Calculated properties

formula  symmetry  theory  remark  result
Ca3LaCr2Ti2O12  P1, no. 1  r2SCAN+U  -  single-crystal elastic constant C11 328 GPa; single-crystal elastic constant C12 130 GPa; single-crystal elastic constant C13 125 GPa; single-crystal elastic constant C22 311 GPa; single-crystal elastic constant C23 112 GPa; single-crystal elastic constant C33 341 GPa
ordered W0.5Mo0.5Se2  P-6m2, no. 187  r2SCAN+rVV10  -  single-crystal elastic constant C11 194 GPa; single-crystal elastic constant C12 44.3 GPa; single-crystal elastic constant C13 11.2 GPa; single-crystal elastic constant C33 48.1 GPa; single-crystal elastic constant C44 15.8 GPa
dissakisite CaLaMgAl2Si3O12(OH)  -  r2SCAN meta-GGA  -  single-crystal elastic constant C46 -0.8 GPa
Ca2LaIn9  P4/mmm  r2SCAN meta-GGA  -  single-crystal elastic constant C11 77.2 GPa; single-crystal elastic constant C12 31.8 GPa; single-crystal elastic constant C13 31.5 GPa; single-crystal elastic constant C33 75.1 GPa; single-crystal elastic constant C44 30.7 GPa; single-crystal elastic constant C66 28.9 GPa
V2Te9  C2/c  r2SCAN+rVV10  -  single-crystal elastic constant C11 42.4 GPa; single-crystal elastic constant C12 10.0 GPa; single-crystal elastic constant C13 9.6 GPa; single-crystal elastic constant C22 26.4 GPa; single-crystal elastic constant C23 7.8 GPa; single-crystal elastic constant C33 46.2 GPa
PdSnTe4  P2/m, no. 10  r2SCAN+rVV10  -  single-crystal elastic constant C46 11.1 GPa
Sr2Mg(BO3)2  C2/m  r2SCAN meta-GGA  -  single-crystal elastic constant C44 24.3 GPa; single-crystal elastic constant C55 42.5 GPa; single-crystal elastic constant C66 85.5 GPa; single-crystal elastic constant C15 17.6 GPa; single-crystal elastic constant C25 0.4 GPa; single-crystal elastic constant C35 2.2 GPa
K5AuP2  P63/mmc, no. 194  r2SCAN+rVV10  elastically unstable  single-crystal elastic constant C11 39.4 GPa; single-crystal elastic constant C12 17.7 GPa; single-crystal elastic constant C13 6.9 GPa; single-crystal elastic constant C33 57.8 GPa; single-crystal elastic constant C44 -0.6 GPa
BaMg2In  Cmcm, no. 63  r2SCAN meta-GGA  -  single-crystal elastic constant C44 10.8 GPa; single-crystal elastic constant C55 22.3 GPa; single-crystal elastic constant C66 15.6 GPa
C15H10N4  P-1  r2SCAN+rVV10  -  single-crystal elastic constant C11 14.5 GPa; single-crystal elastic constant C12 2.4 GPa; single-crystal elastic constant C13 9.6 GPa; single-crystal elastic constant C22 17.8 GPa; single-crystal elastic constant C23 4.6 GPa; single-crystal elastic constant C33 42.8 GPa
V2O3(SeO3)2  P21/c  r2SCAN meta-GGA  -  single-crystal elastic constant C11 109 GPa; single-crystal elastic constant C12 52.9 GPa; single-crystal elastic constant C13 19.9 GPa; single-crystal elastic constant C22 122 GPa; single-crystal elastic constant C23 26.0 GPa; single-crystal elastic constant C33 43.5 GPa
MgCr3VS8  R3m, no. 160  r2SCAN meta-GGA  -  single-crystal elastic constant C11 114 GPa; single-crystal elastic constant C12 49.1 GPa; single-crystal elastic constant C13 38.2 GPa; single-crystal elastic constant C33 114 GPa; single-crystal elastic constant C44 29.0 GPa; single-crystal elastic constant C14 7.9 GPa
SiCH2Cl3  P21/c  r2SCAN+rVV10  -  single-crystal elastic constant C11 20.5 GPa; single-crystal elastic constant C12 2.0 GPa; single-crystal elastic constant C13 2.0 GPa; single-crystal elastic constant C22 21.0 GPa; single-crystal elastic constant C23 6.8 GPa; single-crystal elastic constant C33 20.5 GPa
SrCaCu  C2/m, no. 12  r2SCAN meta-GGA  -  single-crystal elastic constant C46 -0.4 GPa
CaLa4Cu6S10  P-1  r2SCAN meta-GGA  -  single-crystal elastic constant C44 42.8 GPa; single-crystal elastic constant C55 36.6 GPa; single-crystal elastic constant C66 47.1 GPa; single-crystal elastic constant C14 -3.0 GPa; single-crystal elastic constant C15 0.8 GPa; single-crystal elastic constant C16 1.6 GPa
CaBiCuSe3  P21/m  r2SCAN+rVV10  -  single-crystal elastic constant C11 67.5 GPa; single-crystal elastic constant C12 32.5 GPa; single-crystal elastic constant C13 46.7 GPa; single-crystal elastic constant C22 109 GPa; single-crystal elastic constant C23 30.2 GPa; single-crystal elastic constant C33 75.3 GPa
ErPdGa  Pnma  r2SCAN meta-GGA  -  single-crystal elastic constant C11 133 GPa; single-crystal elastic constant C12 72.7 GPa; single-crystal elastic constant C13 88.6 GPa; single-crystal elastic constant C22 182 GPa; single-crystal elastic constant C23 97.3 GPa; single-crystal elastic constant C33 163 GPa
YRuGa2  Pnma  r2SCAN meta-GGA  -  single-crystal elastic constant C44 64.9 GPa; single-crystal elastic constant C55 16.6 GPa; single-crystal elastic constant C66 59.5 GPa
Ta2VC3  C2/m, no. 12  r2SCAN meta-GGA  -  single-crystal elastic constant C11 584 GPa; single-crystal elastic constant C12 153 GPa; single-crystal elastic constant C13 166 GPa; single-crystal elastic constant C22 566 GPa; single-crystal elastic constant C23 155 GPa; single-crystal elastic constant C33 567 GPa
CaGeF4  Amm2, no. 38  r2SCAN meta-GGA  -  single-crystal elastic constant C11 141 GPa; single-crystal elastic constant C12 47.5 GPa; single-crystal elastic constant C13 41.7 GPa; single-crystal elastic constant C22 113 GPa; single-crystal elastic constant C23 40.2 GPa; single-crystal elastic constant C33 95.5 GPa
VAu8  I4/mmm, no. 139  r2SCAN meta-GGA  -  single-crystal elastic constant C11 164 GPa; single-crystal elastic constant C12 130 GPa; single-crystal elastic constant C13 142 GPa; single-crystal elastic constant C33 160 GPa; single-crystal elastic constant C44 31.7 GPa; single-crystal elastic constant C66 15.5 GPa
K2SbCl3F2  P212121  r2SCAN meta-GGA  -  single-crystal elastic constant C11 21.1 GPa; single-crystal elastic constant C12 13.3 GPa; single-crystal elastic constant C13 11.2 GPa; single-crystal elastic constant C22 26.2 GPa; single-crystal elastic constant C23 15.8 GPa; single-crystal elastic constant C33 30.4 GPa
osmium diselenide  Pa-3, no. 205  r2SCAN meta-GGA  -  single-crystal elastic constant C11 381 GPa; single-crystal elastic constant C12 67.0 GPa; single-crystal elastic constant C44 97.9 GPa
Nb12MoO33  P1, no. 1  r2SCAN meta-GGA  -  single-crystal elastic constant C44 82.7 GPa; single-crystal elastic constant C55 51.9 GPa; single-crystal elastic constant C66 47.5 GPa; single-crystal elastic constant C14 -4.8 GPa; single-crystal elastic constant C15 1.1 GPa; single-crystal elastic constant C16 0.4 GPa
CuZn2(PO4)2  P-1, no. 2  r2SCAN meta-GGA  -  single-crystal elastic constant C45 -7.2 GPa; single-crystal elastic constant C46 3.2 GPa; single-crystal elastic constant C56 -5.9 GPa
Cu3PtO6  R3, no. 146  r2SCAN meta-GGA  -  single-crystal elastic constant C11 307 GPa; single-crystal elastic constant C12 172 GPa; single-crystal elastic constant C13 153 GPa; single-crystal elastic constant C33 270 GPa; single-crystal elastic constant C44 69.1 GPa; single-crystal elastic constant C14 3.3 GPa
C11H18N2O2  P-1, no. 2  r2SCAN+rVV10  -  single-crystal elastic constant C11 17.8 GPa; single-crystal elastic constant C12 8.7 GPa; single-crystal elastic constant C13 9.3 GPa; single-crystal elastic constant C22 30.3 GPa; single-crystal elastic constant C23 2.7 GPa; single-crystal elastic constant C33 22.5 GPa
TaV2InC2  P63/mmc, no. 194  r2SCAN meta-GGA  -  single-crystal elastic constant C11 368 GPa; single-crystal elastic constant C12 76.0 GPa; single-crystal elastic constant C13 103 GPa; single-crystal elastic constant C33 326 GPa; single-crystal elastic constant C44 115 GPa
Ca3YCo8P8  P4/mmm, no. 123  r2SCAN meta-GGA  -  single-crystal elastic constant C11 280 GPa; single-crystal elastic constant C12 47.0 GPa; single-crystal elastic constant C13 62.4 GPa; single-crystal elastic constant C33 149 GPa; single-crystal elastic constant C44 107 GPa; single-crystal elastic constant C66 96.7 GPa
CaCr2B6  Immm, no. 71  r2SCAN meta-GGA  -  single-crystal elastic constant C44 187 GPa; single-crystal elastic constant C55 197 GPa; single-crystal elastic constant C66 193 GPa
LaRh2PtB  P4/mmm  r2SCAN meta-GGA  -  single-crystal elastic constant C11 264 GPa; single-crystal elastic constant C12 145 GPa; single-crystal elastic constant C13 117 GPa; single-crystal elastic constant C33 318 GPa; single-crystal elastic constant C44 28.5 GPa; single-crystal elastic constant C66 68.7 GPa
MgZr6In  Pm-3, no. 200  r2SCAN meta-GGA  -  single-crystal elastic constant C11 180 GPa; single-crystal elastic constant C12 48.2 GPa; single-crystal elastic constant C44 41.0 GPa